* GaIr4Sc2Si3 [P-4m2]: r²SCAN theoretical band-gap energy (incl. SOC) 0.00 eV